## wurtzite SiGe (P6<sub>3</sub>mc), +2.4% (11-20) biaxial strain, out-of-plane dimension fixed
PBE0 results
computed bandgap energy: 1.5 eV
experiment: Si0.5Ge0.5 (alloy, amorphous): optical gap 1.43 eV (film, hydrogenated a-Si,Ge:H, about 50 at.% Ge, magnetron sputtered, Tauc plot)

## SiZr2SnO8 (Amm2)
MACE-MPA-0 (machine-learned potential) results
mean atomic volume: 11 Å³/atom

## orthorhombic ZnSiN2 (Pna21), -3% uniaxial strain along [001]
LDA results
computed bandgap energy: 3.7 eV

## InAlSb2 (P3m1)
GGA-PBEsol results
bulk elastic modulus: 48 GPa